Simulation summary

crystal; space group; case; theory; remark; result
CoAl2; Fd-3m, cubic; (211) facet, nonmagnetic calculation; r²SCAN; -; γ_surf 2.0 J/m²
Ba4SnS5; I4; -; G0W0 with spin-orbit coupling; -; computed E_g 3.1 eV
LiGaH4; Cmcm, orthorhombic; -; r²SCAN; -; volume per atom 11 A^3/atom
In2O(PO4); P-1, triclinic; -; r²SCAN; -; r2SCAN electronic dielectric constant 3.96
Ba3Y2O5F2; I4/mmm, tetragonal; -; r²SCAN; -; E_f -3.6 eV/atom
YMoF6; R-3, rhombohedral; (02-21) facet; r²SCAN; may be polar; γ_surf 0.9 J/m²
SbAsSe3; Pnma, orthorhombic; -; HSE06; -; computed E_g 1.0 eV
GdCo2B6; Immm, orthorhombic; (130) facet; r²SCAN; -; γ_surf 2.1 J/m²